{"formula": "alpha-mercury sulfide", "xc": "r2SCAN, of the electrons alone, at long wavelengths", "linear birefringence": 0.306, "RI": 2.765, "measured": "size of the birefringence 0.347 (cinnabar, at 589 nm, mean value, natural mineral), refractive index 2.9 (vermilion, pigment, visible light)"}
{"formula": "DyCo3B2", "sg": "No. 191", "xc": "r2SCAN", "formation energy per atom [eV atom⁻¹]": -0.4}
{"formula": "SrCaRh4", "sg": "No. 216", "xc": "anisotropic Eliashberg theory in r2SCAN", "anisotropic Migdal–Eliashberg critical temperature T_c calculated with r²SCAN [K]": 17.5}
{"formula": "wolframite-type scandium tantalate", "sg": "No. 13", "xc": "r2SCAN+rVV10", "highest hole effective mass in any crystal direction [m_e]": 6.674, "VB1–VB2 splitting at the VBM [eV]": 0.24, "conduction-band complexity factor": 3.6}
{"formula": "BaPd2PH", "sg": "No. 99", "xc": "a learned potential, which relaxed it where DFT didn't", "equilibrium volume predicted by a machine-learned interatomic potential [Å³ per atom]": 18.39, "formation energy ΔE_f predicted by a machine-learned interatomic potential (MLIP) for its own relaxed structure [eV atom⁻¹]": -0.536, "ΔE_hull from MLFF-only structural relaxation [meV atom⁻¹]": 209}
{"formula": "MgPH", "sg": "No. 40", "xc": "r2SCAN", "net magnetic moment μ [Bohr magnetons per atom]": 0.0}
{"formula": "Sc3Ga3Al2O12", "sg": "No. 230", "xc": "r2SCAN", "high-frequency dielectric constant": 3.98, "frequency of the lowest-lying optic mode at the zone centre [1/cm]": 99, "highest zone-centre vibrational frequency including the LO shift [1/cm]": 824, "average polar-mode frequency ⟨ω⟩ [1/cm]": 172}
{"formula": "TcSiP", "sg": "No. 36", "xc": "PET-OMAD, Reuss's bound at 300 K (on a structure that the potential relaxed and DFT didn't)", "Reuss bulk modulus at 300 K from a machine-learning interatomic potential [GPa]": 187}
{"formula": "K3BeF5", "sg": "No. 140", "xc": "r2SCAN+rVV10", "frequency of the lowest-lying optic mode at the zone centre [1/cm]": 64, "highest zone-centre vibrational frequency including the LO shift [1/cm]": 900}
{"formula": "Ba5Zr2O9", "sg": "No. 13", "xc": "r2SCAN", "mean atomic volume [Å³ per atom]": 18}
{"formula": "LiCdInO3", "sg": "Imm2", "xc": "r2SCAN", "high-frequency dielectric constant": 4.48, "minimum optical vibrational frequency [1/cm]": 106, "highest zone-centre vibrational frequency including the LO shift [1/cm]": 604, "vibrational frequency of lithium moving in phase with its own copies [1/cm]": 302}
{"formula": "TaNbCCl2", "sg": "No. 160", "xc": "r2SCAN+rVV10", "mean atomic volume [Å³ per atom]": 16}
{"formula": "LaThB4C4", "sg": "P4/m", "xc": "r2SCAN", "intrinsic resistivity at 300 K [micro-ohm cm]": 24}
{"formula": "ZrAu2Zn", "sg": "No. 225", "xc": "PBEsol", "mean atomic volume [Å³ per atom]": 17}
{"formula": "Ca(N3)Cl", "sg": "No. 11", "xc": "r2SCAN", "net magnetic moment μ [Bohr magnetons per atom]": 0.0}
{"formula": "BaCu2Sb2", "sg": "No. 139", "xc": "r2SCAN, from the Fermi surface", "⟨ħω_p⟩ [eV]": 3.70}
{"formula": "KSr3BiO6", "sg": "No. 5", "xc": "r2SCAN", "net magnetic moment μ [Bohr magnetons per atom]": 0.0}
{"formula": "strontium germanate (SrGeO3)", "sg": "No. 221", "xc": "DD-RSH-CAM with spin-orbit coupling", "calculated minimum direct energy gap less the fundamental gap with the dielectric-dependent range-separated hybrid DD-RSH-CAM [eV]": 0.64}
{"formula": "YMgCdIn", "sg": "No. 216", "xc": "r2SCAN", "ρ_ph(300 K) along the best-conducting direction (r2SCAN) [micro-ohm cm]": 21.13, "ratio of the largest to the smallest principal resistivity calculated with r2SCAN": 1, "Ziman resistivity ρ_e-ph at T = 77 K (r²SCAN) [micro-ohm cm]": 4.23, "temperature coefficient of the phonon-limited resistivity at 300 K in r2SCAN [% per K]": 0.348, "electron transport lifetime τ_tr at 300 K (Drude model, r2SCAN) [fs]": 13.5, "unscreened plasma frequency ω_p from the r²SCAN functional [eV]": 4.14}
{"formula": "LiBaSb", "sg": "No. 194", "xc": "r2SCAN+rVV10 with independent particles and HSE06's gap, where absorption reaches 1 per μm", "remark": "by direct transitions alone, 0.23 eV above the indirect gap", "optical absorption edge taken at α = 1 μm⁻¹ [eV]": 1.48}
{"formula": "Tl2AgCuS2", "sg": "No. 49", "xc": "r2SCAN", "static dielectric constant ε_0": 48}
{"formula": "Li4MgSeS2", "sg": "No. 119", "xc": "HSE06", "calculated minimum direct energy gap [eV]": 4.16, "ρ_calc [g cm⁻³]": 2.25}
{"formula": "Mg6RhCd2", "sg": "No. 189", "xc": "PBEsol", "net magnetic moment μ [Bohr magnetons per atom]": 0.0}
{"formula": "HfGeAs", "sg": "P4/nmm", "xc": "r2SCAN", "intrinsic resistivity at 300 K [micro-ohm cm]": 20}